{"formula": "amorphous InGaZnO4 (a-InGaZnO4)", "case": "Zn atom (bonded to 4 O; 2.99 Å from the defect) at interstitial H (charge -1; as a hydroxyl; nearest metals Zn at 2.4 Å, Zn at 2.4 Å, Zn at 2.4 Å, Zn at 2.9 Å and Zn at 3.0 Å)", "xc": "DFT-r2SCAN", "remark": "such values missed their lab check; a learned potential made the glass; metals trap two of the electrons, and in HSE06 such forms are almost never as stable as charge +1; includes a lasting rearrangement of the glass", "⁶⁷Zn quadrupolar coupling constant C_Q [MHz]": 25.4, "quadrupolar asymmetry parameter η_Q": 0.13}